Simulation summary

compound & symmetry & theory & remark & result \\
\hline
PtAu & P4/mmm & PET-MAD-S 1.6 (machine-learned potential) & doubtful: it relaxed to a cell whose proportions differ from the given one's by over 8% & second-order elastic constant C$_{44}$ 46.86 GPa; polycrystalline Poisson's ratio ν (Hill average) 0.402; isotropic aggregate V$_{P}$ 3.337 km/s; shear sound speed (polycrystalline) 1.354 km/s; Debye temperature from elastic wave velocities 179.3 K \\
In2NAs & R3m & DFT (PBEsol) & - & average DOS within approximately ±0.2 eV of the Fermi level 0.195 states/eV per atom; average Fermi velocity 3.556 10⁵ m/s; Drude ħω_p (rms average over x, y and z) 2.117 eV; intraband plasma frequency ω$_{p}$ (E ∥ ab) 2.366 eV; ω$_{p}$ ∥ c 1.500 eV; bulk resistivity × MFP, directional mean 52.91 10⁻¹⁶ Ω m² \\